Relaxed structures from a DFT study of one Pb atom on free-standing graphene with a divacancy whose 4 rim atoms are replaced by N and O in turn

They can include metastable forms and reference structures, such as a clean host or a free molecule. Learned potentials proposed many of the starting structures, and made any amorphous part.

A slab (C66N2O2Pb), relaxed in r2SCAN+rVV10:
71
Lattice="14.7285 0 0 -7.3642 12.7552 0 0 0 14" pbc="T T F"
C 3.073 3.919 6.205
C 5.529 3.895 6.227
C 1.855 4.636 6.205
C 4.306 4.61 6.193
C 6.76 4.592 6.23
C 1.838 6.045 6.195
C 4.295 6.02 6.172
C 6.75 6.002 6.206
C 3.067 6.736 6.174
C 5.523 6.711 6.177
C 7.978 6.713 6.233
C 0.611 6.754 6.225
C 3.055 8.146 6.185
C 5.507 8.12 6.178
C 7.962 8.113 6.248
C 0.601 8.164 6.239
C 4.288 8.837 6.183
C 6.732 8.816 6.221
C 1.833 8.861 6.224
C 4.288 10.244 6.234
C 9.229 0.346 6.321
C 4.258 0.368 6.345
C 6.743 0.354 6.311
C 1.843 1.806 6.324
C 4.291 1.791 6.297
C 6.761 1.768 6.297
C 9.241 1.758 6.33
C 3.073 2.512 6.26
C 5.526 2.48 6.272
C 7.999 2.468 6.299
C 0.658 2.556 6.298
C -1.818 3.903 6.322
C 0.629 3.94 6.254
C 7.992 3.881 6.271
C 10.46 3.873 6.314
C -0.6 4.643 6.279
C 9.22 4.588 6.28
C 11.669 4.604 6.304
C -3.068 6.026 6.283
C -0.616 6.043 6.258
C 9.212 6.003 6.261
C 10.429 6.73 6.276
C -1.851 6.753 6.276
C -4.308 8.153 6.293
C -1.859 8.168 6.288
C -3.099 8.883 6.314
C -0.631 8.875 6.278
C 9.18 8.853 6.301
C 6.704 10.201 6.265
C -0.637 10.288 6.301
C 1.835 10.276 6.262
C -1.88 10.998 6.333
C 0.601 10.988 6.293
C 3.07 10.965 6.278
C 5.518 10.95 6.295
C -1.867 12.41 6.328
C 0.618 12.402 6.308
C 3.104 12.388 6.332
C 11.727 0.287 6.401
C 11.748 1.73 6.395
O -0.556 1.854 6.424
C 10.487 2.451 6.351
C 12.924 2.514 6.378
C -5.563 10.241 6.361
C -3.125 10.305 6.351
O 7.918 10.902 6.398
C -4.386 11.026 6.393
N 5.54 12.315 6.448
C -4.366 12.469 6.412
N 1.822 0.44 6.468
Pb 7.359 12.746 7.828

A slab (C66N2O2Pb), relaxed in r2SCAN+rVV10:
71
Lattice="14.7285 0 0 -7.3642 12.7552 0 0 0 14" pbc="T T F"
O 0.437 2.346 5.725
Pb 13.9 0.604 6.289
C 0.969 2.679 6.833
N 1.923 0.483 7.317
C 2 1.829 7.409
C 0.689 3.937 7.458
C -0.605 4.567 7.521
C 12.849 2.375 7.563
C -1.843 3.81 7.572
C -0.632 5.982 7.747
C -4.373 12.492 7.69
C 11.665 4.556 7.796
C -3.086 5.987 7.823
C -1.867 6.707 7.802
C -4.419 11.029 7.798
C 4.26 0.373 7.942
C 11.666 1.729 7.946
C 3.116 2.516 7.907
C 1.852 4.617 7.895
C 0.585 6.711 7.925
C 10.412 6.712 7.923
C -4.333 8.142 7.906
C -1.883 8.137 7.874
C -3.12 8.866 7.872
C -5.604 10.27 7.897
C -3.156 10.295 7.868
C 3.084 3.921 8.035
C 10.435 3.861 7.98
C 1.821 6.02 8.046
C 9.194 6.006 8.046
C 0.571 8.125 8.019
C -0.66 8.842 7.958
C 9.159 8.854 7.968
C -0.674 10.262 8.02
O 7.904 10.93 7.963
C -1.909 10.98 7.958
C -1.888 12.4 8.034
C 11.65 0.275 8.148
C 4.305 1.782 8.056
C 10.427 2.443 8.074
C 9.206 4.585 8.088
C 7.963 6.724 8.138
C 7.948 8.134 8.096
C 6.713 10.251 8.138
C 0.563 10.963 8.135
C 6.711 0.341 8.154
C 9.177 0.328 8.214
C 6.74 1.76 8.216
C 9.198 1.751 8.194
C 5.527 2.48 8.21
C 7.974 2.465 8.223
C 7.979 3.884 8.207
C 4.293 4.612 8.221
C 6.739 6.016 8.241
C 3.042 6.723 8.206
C 3.028 8.134 8.227
C 1.795 8.831 8.156
C 6.715 8.853 8.178
C 1.792 10.248 8.193
C 3.027 10.948 8.25
C 5.489 10.985 8.216
C 0.577 12.382 8.181
C 3.033 12.363 8.228
N 5.458 12.352 8.173
C 5.522 3.897 8.26
C 6.748 4.601 8.259
C 4.281 6.025 8.261
C 5.507 6.726 8.275
C 5.491 8.141 8.26
C 4.262 8.839 8.268
C 4.264 10.249 8.261
